{"formula": "Na_In defect in a free-standing InSe monolayer", "xc": "r2SCAN+rVV10", "remark": "such values missed their lab check", "E(−1/−2) - E_VBM [eV]": 2.07, "E_CBM - E(−1/−2) [eV]": 0.00, "ε(-1/-2) − E_vac [eV]": -4.20}
{"formula": "polar orthorhombic ZrO2", "case": "Al_i defect", "xc": "r2SCAN with HSE06 band edges", "remark": "a lower state may be missing; the host's gap may be too narrow; the carriers probably lie mostly on the host's atoms", "E(+3/+1) - E_VBM [eV]": 4.37, "E_CBM - E(+3/+1) [eV]": 1.13}
{"formula": "B-Ta2O5", "sg": "C2/c", "case": "B on Ta's site", "xc": "G0W0@r2SCAN + r2SCAN relaxation energies", "remark": "a charge may not be stable; the carriers may be the host's own; the host's gap is unsure; the carriers probably lie mostly on the host's atoms; not converged with the cell's size; not checked against measurements", "E(+4/+3) - E_VBM [eV]": 0.34}
{"formula": "free-standing GaTe monolayer with an F adatom", "xc": "dielectric-dependent range-separated hybrid r2SCAN", "remark": "the same atoms are lower as another defect; such values missed their lab check", "E(+1/0) - E_VBM [eV]": 1.25, "E_CBM - E(+1/0) [eV]": 1.58, "ε(+1/0) − E_vac [eV]": -4.84, "E(0/−1) - E_VBM [eV]": 1.47, "E_CBM - E(0/−1) [eV]": 1.37, "ε(0/-1) − E_vac [eV]": -4.62}
{"formula": "zinc-blende GeSi", "sg": "F-43m", "case": "S on Ge's site", "xc": "DFT-HSE06", "E(+2/+1) - E_VBM [eV]": 0.39, "E_CBM - E(+2/+1) [eV]": 0.71, "E(+1/0) - E_VBM [eV]": 0.75, "E_CBM - E(+1/0) [eV]": 0.34}
{"formula": "interstitial Ti inside the layer in free-standing monolayer 2H-MoTe2", "xc": "dielectric-dependent range-separated hybrid r2SCAN", "remark": "such values missed their lab check", "E(+1/0) - E_VBM [eV]": 0.27, "E_CBM - E(+1/0) [eV]": 1.63, "ε(+1/0) − E_vac [eV]": -5.13, "E(0/−1) - E_VBM [eV]": 1.57, "E_CBM - E(0/−1) [eV]": 0.33, "ε(0/-1) − E_vac [eV]": -3.83}
{"formula": "diamond cubic Si", "case": "Sb_Si–H_i pair, net spin 0 μB at charge +2 and 1 μB at charge +1", "xc": "DD-r2SCAN", "remark": "one charge is never the lowest (negative U); the pair isn't bound at some charges", "E(+2/+1) - E_VBM [eV]": 0.57, "E_CBM - E(+2/+1) [eV]": 0.57}
{"formula": "BN", "sg": "#216", "case": "C_N defect, in its lowest form at each charge", "xc": "DD-r2SCAN", "remark": "not checked against measurements", "E(+1/0) - E_VBM [eV]": 0.55, "dε(+1/0)/dP, referenced to the VBM [meV/GPa]": -7, "∂(E_CBM − ε(+1/0))/∂P [meV/GPa]": 11}